According to RPBE on r²SCAN geometries, gold replacing nitrogen in tetragonal dimolybdenum nitride (Mo<sub>2</sub>N) (I4<sub>1</sub>/amd) (remark: not checked against measurements; the host's order may not be its lowest; the perfect host can distort, which makes this less sure; the ideal crystal is unstable in this method) has an E<sub>sol</sub>(Au) vs. bulk Au and N<sub>2</sub> of 6.38 eV. At the r²SCAN+rVV10 on r²SCAN geometries level, a single Al atom inserted into an organosilicate glass network (SiCOH) with a 2:3 ratio of methyl groups to Si atoms (charge +1, Fermi level at mid-gap, mean over cells' lowest sites) (remark: not checked against measurements; the glass is a bond-switching model) shows an E<sub>sol</sub> (ref. bulk Al) of 0.63 eV and an insertion energy relative to an isolated Al atom of -3.11 eV. At the DD-PBE0 on r²SCAN geometries level, an extra Sb atom in fluorosilicate glass (SiOF) with 7% F (charge +2, Fermi level at mid-gap, mean over cells' lowest sites) (remark: not checked against measurements; the glass is a bond-switching model) shows an insertion energy relative to an isolated Sb atom of 1.70 eV. According to optB86b-vdW on r²SCAN geometries, tungsten replacing tantalum in cubic tantalum carbide (TaC) (Fm-3m) (remark: not checked against measurements) has a solution energy of W relative to bulk W and bulk Ta of 1.76 eV. According to r2SCAN, substitutional molybdenum in hexagonal titanium (Ti) (P6<sub>3</sub>/mmc) (remark: not checked against measurements) has a dissolution energy of Mo, referenced to bulk Mo of 0.58 eV. At the r2SCAN level, platinum replacing tungsten in tetragonal tungsten disilicide (WSi<sub>2</sub>) (I4/mmm) (remark: not checked against measurements; may not be converged with the cell's size) shows a solution energy of Pt relative to bulk Pt and bulk W of 2.08 eV. According to optB86b-vdW on r²SCAN geometries, silicon replacing nitrogen in cubic titanium nitride (TiN) (Fm-3m) (remark: not checked against measurements) has an E<sub>sol</sub>(Si) vs. bulk Si and N<sub>2</sub> of 6.78 eV. At the rev-vdW-DF2 on r²SCAN+rVV10 geometries level, one Xe atom in carbon-doped oxide (SiCOH) with two CH3 for every three Si (amorphous Si<sub>27</sub>C<sub>18</sub>O<sub>45</sub>H<sub>54</sub> model) (at one cell's lowest site, centred 2.93 Å from the nearest atom of the undisturbed glass, closest contact Xe to H 3.29 Å) (remark: not checked against measurements; the glass is a bond-switching model) shows a binding energy of the dissolved species in the host (free gas as zero, negative if bound) of -0.18 eV. At the DD-PBE0 on r²SCAN geometries level, Cu_i in amorphous HfSiO<sub>4</sub> (charge +1, Fermi level at mid-gap, mean over cells' lowest sites) (remark: not checked against measurements; a learned potential made the glass) shows an insertion energy relative to an isolated Cu atom of -3.04 eV. According to PBEsol on r²SCAN geometries, a single Bi atom inserted into an organosilicate glass network (SiCOH) with a 2:3 ratio of methyl groups to Si atoms (charge 0, mean over cells' lowest sites) (remark: not checked against measurements; the glass is a bond-switching model) has an E<sub>sol</sub> (ref. bulk Bi) of 2.72 eV and an insertion energy relative to an isolated Bi atom of -0.19 eV. At the r²SCAN+rVV10 on rescaled r²SCAN geometries level, Cl bound to the Os vacancy in cubic OsAl (Pm-3m) (Cl next to 8 Al and 5 Os, including the vacancy's formation, Cl taken from HCl with release of H2, removed Os referred to the pure element) (remark: not checked against measurements) shows an energy of solution ΔE<sub>sol</sub> (ZPE not included) of 3.86 eV and an energy of dissolution (r2SCAN ZPVE included) of 3.84 eV. At the RPBE on r²SCAN geometries level, cobalt replacing boron in hexagonal niobium diboride (NbB<sub>2</sub>) (P6/mmm) (remark: not checked against measurements) shows a solution energy of Co relative to bulk Co and bulk B of 0.19 eV. According to HSE06 on r²SCAN geometries, Ru_i in amorphous Zr<sub>2</sub>Al<sub>2</sub>O<sub>7</sub> (charge +2, Fermi level at mid-gap, mean over cells' lowest sites) (remark: not checked against measurements; a learned potential made the glass; the glass settled further in some cells) has an insertion energy relative to an isolated Ru atom of -3.60 eV. At the HSE06 on r²SCAN geometries level, a single Sb atom inserted into an organosilicate glass network (SiCOH) with a 2:3 ratio of methyl groups to Si atoms (charge -1, Fermi level at mid-gap, mean over cells' lowest sites) (remark: not checked against measurements; the glass is a bond-switching model) shows an insertion energy relative to an isolated Sb atom of 1.59 eV. According to PBEsol on r²SCAN geometries, Al on Rh's site in Rh (Fm-3m) (remark: not checked against measurements) has a dissolution energy of Al, referenced to bulk Al of -1.81 eV. At the HSE06 on r²SCAN geometries level, In_i in amorphous Al<sub>2</sub>O<sub>3</sub> (charge +1, Fermi level at mid-gap, mean over cells' lowest sites) (remark: not checked against measurements; a learned potential made the glass) shows an insertion energy relative to an isolated In atom of -1.01 eV. According to RPBE on r²SCAN geometries, magnesium replacing aluminum in tetragonal copper dialuminide (CuAl<sub>2</sub>) (I4/mcm) (remark: not checked against measurements) has a solution energy of Mg relative to bulk Mg and bulk Al of 0.16 eV. According to r²SCAN+rVV10 on r²SCAN geometries, Mg_i in amorphous Al<sub>2</sub>SiO<sub>5</sub> (charge +2, Fermi level at mid-gap, mean over cells' lowest sites) (remark: not checked against measurements; a learned potential made the glass) has an E<sub>sol</sub> (ref. bulk Mg) of -2.39 eV and an insertion energy relative to an isolated Mg atom of -4.21 eV. At the r²SCAN on r²SCAN+rVV10 geometries level, one H2O molecule in 7 at.% F-doped silica glass (SiOF) modeled as Si<sub>36</sub>F<sub>8</sub>O<sub>68</sub> (at one cell's lowest site, centred 2.85 Å from the nearest atom of the undisturbed glass, closest contact H to F 1.93 Å) (remark: not checked against measurements; the glass is a bond-switching model) shows a binding energy of the dissolved species in the host (free gas as zero, negative if bound) of -0.33 eV. According to r²SCAN on r²SCAN+rVV10 geometries, one HF molecule in Si<sub>32</sub>C<sub>16</sub>O<sub>48</sub>H<sub>32</sub> supercell representing OSG (SiCOH) with one CH<sub>2</sub> bridge per three oxygen bridges (at one cell's lowest site, centred 2.38 Å from the nearest atom of the undisturbed glass, closest contact H to O 1.61 Å) (remark: not checked against measurements; the glass is a bond-switching model) has a binding energy of the dissolved species in the host (free gas as zero, negative if bound) of -0.44 eV. According to rev-vdW-DF2 on r²SCAN+rVV10 geometries, one Kr atom in amorphous SiBCN with 8 at.% H (Si<sub>28</sub>B<sub>24</sub>N<sub>54</sub>C<sub>8</sub>H<sub>10</sub> model) (at one cell's lowest site, centred 2.6 Å from the nearest atom of the undisturbed glass, closest contact Kr to H 2.64 Å) (remark: not checked against measurements; the glass is a bond-switching model) has a binding energy of the dissolved species in the host (free gas as zero, negative if bound) of 0.04 eV. According to r²SCAN+rVV10 on r²SCAN geometries, an interstitial Pb impurity in hydrogenated silicon carbonitride dielectric (amorphous SiCN:H, [H] = 39 at.%) (charge +1, Fermi level at mid-gap, mean over cells' lowest sites) (remark: not checked against measurements; the glass is a bond-switching model; charge or spin leaves the guest in some cells) has an E<sub>sol</sub> (ref. bulk Pb) of 2.16 eV and an insertion energy relative to an isolated Pb atom of -0.94 eV. At the r²SCAN on r²SCAN+rVV10 geometries level, one HCl molecule in amorphous Si<sub>36</sub>O<sub>75</sub>H<sub>6</sub> cell representing SiO<sub>2</sub> with one OH per six silicon atoms (at one cell's lowest site, centred 2.79 Å from the nearest atom of the undisturbed glass, closest contact H to O 1.69 Å) (remark: not checked against measurements; the glass is a bond-switching model) shows a binding energy of the dissolved species in the host (free gas as zero, negative if bound) of -0.19 eV. At the RPBE on rescaled r²SCAN geometries level, O bound to the Al vacancy in tetragonal titanium aluminide (TiAl) (P4/mmm) (O next to 1 Al and 4 Ti, one Ti atom moved from its own site to a site of Al, including the vacancy's formation, O taken from O2 gas, removed Al referred to the pure element) (remark: not checked against measurements; run without spin, though r2SCAN would give the crystal moments) shows an energy of solution ΔE<sub>sol</sub> (ZPE not included) of -1.70 eV and an energy of dissolution (r2SCAN ZPVE included) of -1.67 eV. According to RPBE on r²SCAN geometries, the ruthenium interstitial in hexagonal zirconium diboride (ZrB<sub>2</sub>) (P6/mmm) (remark: not checked against measurements; may not be converged with the cell's size; it pushes an atom of B off its site) has a dissolution energy of Ru, referenced to bulk Ru of 8.49 eV. According to rev-vdW-DF2 on r²SCAN+rVV10 geometries, one Ar atom in amorphous organosilicate dielectric (SiCOH) containing one -CH3 group per silicon atom (simulated as Si<sub>22</sub>C<sub>22</sub>O<sub>33</sub>H<sub>66</sub>) (at one cell's lowest site, centred 2.39 Å from the nearest atom of the undisturbed glass, closest contact Ar to H 2.73 Å) (remark: not checked against measurements; the glass is a bond-switching model) has a binding energy of the dissolved species in the host (free gas as zero, negative if bound) of -0.15 eV. According to r²SCAN+rVV10 on r²SCAN geometries, a single Ca interstitial in a-C:H with 36% H content (charge +1, Fermi level at mid-gap, mean over cells' lowest sites) (remark: not checked against measurements; the glass is a bond-switching model; the glass settled further in some cells; charge or spin leaves the guest in some cells) has an E<sub>sol</sub> (ref. bulk Ca) of 0.13 eV and an insertion energy relative to an isolated Ca atom of -2.11 eV. At the RPBE on r²SCAN geometries level, nickel replacing tungsten in cubic tungsten mononitride (WN) (Pm-3m) (rich limits set by the pure elements or spontaneous vacancies, ignoring other compounds) (remark: not checked against measurements) shows a solution energy of Ni under W-rich conditions, relative to bulk Ni of 2.31 eV and a solution energy of Ni under N-rich conditions, relative to bulk Ni of 1.84 eV. According to r²SCAN+rVV10 on r²SCAN geometries, an extra Ru atom in porous organosilicate glass (SiCOH) with two methyl groups to three Si (charge 0, mean over cells' lowest sites) (remark: not checked against measurements; the glass is a bond-switching model) has an E<sub>sol</sub> (ref. bulk Ru) of 4.41 eV and an insertion energy relative to an isolated Ru atom of -2.26 eV. At the r²SCAN+rVV10 level, one N2 molecule in Ta<sub>2</sub>O<sub>5</sub> with an amorphous structure (at one cell's lowest site, centred 2.29 Å from the nearest atom of the undisturbed glass, closest contact N to O 2.47 Å) (remark: not checked against measurements; a learned potential made the glass) shows a binding energy of the dissolved species in the host (free gas as zero, negative if bound) of 0.66 eV and an E<sub>sol</sub>(with ZPE) − E<sub>sol</sub>(without ZPE) of 0.07 eV. According to DD-PBE0 on r²SCAN geometries, an extra Mo atom in amorphous Ta2O5 (charge +3, Fermi level at mid-gap, mean over cells' lowest sites) (remark: not checked against measurements; a learned potential made the glass) has an insertion energy relative to an isolated Mo atom of -6.80 eV. At the PBEsol on r²SCAN geometries level, interstitial Cu in W2N (I41/amd) (remark: not checked against measurements; the host's order may not be its lowest; it pushes an atom of N off its site) shows a dissolution energy of Cu, referenced to bulk Cu of 4.09 eV.